Task: estimate the r²SCAN result for orthorhombic CaAgSn2 (Cmcm).
Answer: unscreened intraband plasma energy 4.70 eV, minimum unscreened ħω_p over polarizations 3.80 eV, energy of the lowest plasmon mode 11.99 eV, −ε_1/ε_2 at 633 nm 0.02, solar absorptivity of the opaque material 41 % and T_vis of a 10 nm film 26 %

Q: What does r²SCAN give for hexagonal Zr3Cu2AuAl3 (P-62m)?
A: The unscreened intraband plasma energy is 1.61 eV, the minimum unscreened ħω_p over polarizations is 1.38 eV, the energy of the lowest plasmon mode is 15.46 eV, the solar absorptivity of the opaque material is 44 %, the T_vis of a 10 nm film is 22 % and the width of the hyperbolic region is 0.00 eV.

Q: What does r²SCAN give for tetragonal Ir4Ga8B (I41/acd)?
A: The unscreened intraband plasma energy is 1.95 eV, the minimum unscreened ħω_p over polarizations is 1.38 eV, the energy of the lowest plasmon mode is 18.23 eV, the solar absorptivity of the opaque material is 55 %, the T_vis of a 10 nm film is 22 % and the width of the hyperbolic region is 0.00 eV.

Task: estimate the r2SCAN+rVV10 result for trigonal LaY2Se3 (P-3m1).
Answer: unscreened intraband plasma energy 5.53 eV, minimum unscreened ħω_p over polarizations 5.43 eV, energy of the lowest plasmon mode 2.66 eV, spectral width of the transmission window above the plasmon 0.00 eV, −ε_1/ε_2 at 633 nm 1.4 and solar absorptivity of the opaque material 34 %

Task: estimate the r²SCAN result for orthorhombic LaAg3Al2 (Cmcm).
Answer: unscreened intraband plasma energy 3.53 eV, minimum unscreened ħω_p over polarizations 3.27 eV, energy of the lowest plasmon mode 10.99 eV, −ε_1/ε_2 at 633 nm 0.16, solar absorptivity of the opaque material 42 % and T_vis of a 10 nm film 27 %

Q: What does r²SCAN give for tetragonal SmZn12 (I4/mmm)?
A: The unscreened intraband plasma energy is 5.80 eV, the minimum unscreened ħω_p over polarizations is 5.02 eV, the energy of the lowest plasmon mode is 12.34 eV, the solar absorptivity of the opaque material is 32 %, the T_vis of a 10 nm film is 10 % and the width of the hyperbolic region is 0.00 eV.

Q: What does r²SCAN give for cubic Fe3Ge (Pm-3n)?
A: The unscreened intraband plasma energy is 4.54 eV, the energy of the lowest plasmon mode is 19.43 eV, the −ε_1/ε_2 at 633 nm is 0.14, the solar absorptivity of the opaque material is 38 %, the T_vis of a 10 nm film is 16 % and the interband ε_2 averaged over 800–2500 nm is 31.

Q: What does r²SCAN give for tetragonal Ca2PtCu3Ga4 (P-4m2)?
A: The unscreened intraband plasma energy is 5.58 eV, the minimum unscreened ħω_p over polarizations is 3.47 eV, the energy of the lowest plasmon mode is 13.24 eV, the −ε_1/ε_2 at 633 nm is 1.2, the solar absorptivity of the opaque material is 26 % and the T_vis of a 10 nm film is 33 %.

Task: estimate the r²SCAN result for orthorhombic NbZnGa (Amm2).
Answer: unscreened intraband plasma energy 2.70 eV, minimum unscreened ħω_p over polarizations 2.40 eV, energy of the lowest plasmon mode 16.61 eV, solar absorptivity of the opaque material 45 %, T_vis of a 10 nm film 18 % and width of the hyperbolic region 0.00 eV

Q: What does r²SCAN give for tetragonal PdPt2Cu5 (I4/mmm)?
A: The unscreened intraband plasma energy is 5.66 eV, the minimum unscreened ħω_p over polarizations is 5.60 eV, the −ε_1/ε_2 at 633 nm is 0.61, the solar absorptivity of the opaque material is 33 %, the T_vis of a 10 nm film is 26 % and the width of the hyperbolic region is 0.00 eV.

Task: estimate the r²SCAN result for tetragonal Sc4Mg3Pd (P4/mmm).
Answer: unscreened intraband plasma energy 3.40 eV, minimum unscreened ħω_p over polarizations 3.31 eV, energy of the lowest plasmon mode 11.82 eV, −ε_1/ε_2 at 633 nm 0.28, solar absorptivity of the opaque material 41 % and T_vis of a 10 nm film 34 %

Q: What does r²SCAN give for Mg3Au4Zn (P4/mmm)?
A: The unscreened intraband plasma energy is 8.22 eV, the minimum unscreened ħω_p over polarizations is 7.46 eV, the −ε_1/ε_2 at 633 nm is 1.9, the solar absorptivity of the opaque material is 15 %, the T_vis of a 10 nm film is 22 % and the width of the hyperbolic region is 0.00 eV.

Task: estimate the r²SCAN result for CaLaRh2As2 (Imm2).
Answer: unscreened intraband plasma energy 3.14 eV, minimum unscreened ħω_p over polarizations 2.74 eV, energy of the lowest plasmon mode 13.43 eV, solar absorptivity of the opaque material 47 %, T_vis of a 10 nm film 30 % and width of the hyperbolic region 0.00 eV

Task: estimate the r²SCAN result for tetragonal LaNiIrGa2 (P4/nmm).
Answer: unscreened intraband plasma energy 3.76 eV, minimum unscreened ħω_p over polarizations 3.00 eV, energy of the lowest plasmon mode 13.39 eV, solar absorptivity of the opaque material 41 %, T_vis of a 10 nm film 20 % and width of the hyperbolic region 0.00 eV

Q: What does r²SCAN give for Pt2AuB (R3m)?
A: The unscreened intraband plasma energy is 5.21 eV, the minimum unscreened ħω_p over polarizations is 4.40 eV, the energy of the lowest plasmon mode is 21.11 eV, the −ε_1/ε_2 at 633 nm is 0.11, the solar absorptivity of the opaque material is 41 % and the T_vis of a 10 nm film is 25 %.

Q: What does r²SCAN give for tetragonal Ti3In (I4/mmm)?
A: The unscreened intraband plasma energy is 2.21 eV, the energy of the lowest plasmon mode is 14.50 eV, the −ε_1/ε_2 at 633 nm is 0.03, the solar absorptivity of the opaque material is 43 %, the T_vis of a 10 nm film is 22 % and the interband ε_2 averaged over 800–2500 nm is 35.

Q: What does r²SCAN give for MgPd3Au12 (P4/mmm)?
A: The unscreened intraband plasma energy is 6.45 eV, the minimum unscreened ħω_p over polarizations is 6.32 eV, the −ε_1/ε_2 at 633 nm is 0.76, the solar absorptivity of the opaque material is 29 %, the T_vis of a 10 nm film is 36 % and the width of the hyperbolic region is 0.00 eV.

Task: estimate the r²SCAN result for orthorhombic Y4PdCu3 (Pmm2).
Answer: unscreened intraband plasma energy 3.60 eV, minimum unscreened ħω_p over polarizations 2.83 eV, energy of the lowest plasmon mode 12.21 eV, −ε_1/ε_2 at 633 nm 0.68, solar absorptivity of the opaque material 38 % and T_vis of a 10 nm film 39 %

Q: What does r2SCAN+rVV10 give for BaBi5 (Cmmm)?
A: The unscreened intraband plasma energy is 4.91 eV, the minimum unscreened ħω_p over polarizations is 4.14 eV, the energy of the lowest plasmon mode is 12.14 eV, the −ε_1/ε_2 at 633 nm is 0.42, the solar absorptivity of the opaque material is 29 % and the T_vis of a 10 nm film is 17 %.

Task: estimate the r²SCAN result for Rh3H8 (Pm-3m).
Answer: unscreened intraband plasma energy 3.85 eV, energy of the lowest plasmon mode 21.23 eV, −ε_1/ε_2 at 633 nm 0.49, solar absorptivity of the opaque material 46 %, T_vis of a 10 nm film 36 % and interband ε_2 averaged over 800–2500 nm 21

Task: estimate the r²SCAN result for tetragonal MgIr5Al4 (P4/mmm).
Answer: unscreened intraband plasma energy 5.19 eV, minimum unscreened ħω_p over polarizations 4.84 eV, energy of the lowest plasmon mode 23.92 eV, solar absorptivity of the opaque material 46 %, T_vis of a 10 nm film 31 % and width of the hyperbolic region 0.00 eV

Q: What does r²SCAN give for orthorhombic CaLaAgSi3 (Fmmm)?
A: The unscreened intraband plasma energy is 2.70 eV, the minimum unscreened ħω_p over polarizations is 2.10 eV, the energy of the lowest plasmon mode is 13.50 eV, the solar absorptivity of the opaque material is 55 %, the T_vis of a 10 nm film is 26 % and the width of the hyperbolic region is 0.00 eV.

Task: estimate the r²SCAN result for orthorhombic Ca3Cu2Sb3 (Cmcm).
Answer: unscreened intraband plasma energy 2.52 eV, minimum unscreened ħω_p over polarizations 2.25 eV, energy of the lowest plasmon mode 13.33 eV, solar absorptivity of the opaque material 60 %, T_vis of a 10 nm film 36 % and width of the hyperbolic region 0.00 eV

Q: What does r²SCAN give for ScMnCu4Ga2 (P4/mmm)?
A: The unscreened intraband plasma energy is 4.87 eV, the minimum unscreened ħω_p over polarizations is 4.47 eV, the energy of the lowest plasmon mode is 14.40 eV, the −ε_1/ε_2 at 633 nm is 0.31, the solar absorptivity of the opaque material is 44 % and the T_vis of a 10 nm film is 32 %.